Calculated properties

[DFT-r2SCAN] O solute at the fcc Rh Σ3 (112)[1-10] STGB, interstitial, 2.83 solute atoms per nm² (remark: the solute changed the boundary's structure): minimum O–Rh separation = 2.06 Å, Bader-analysis charge state of the oxygen solute (negative = electrons gained) = -0.91 e, extra boundary-normal displacement of the grains compared with the clean boundary (positive = expansion) = 0.21 Å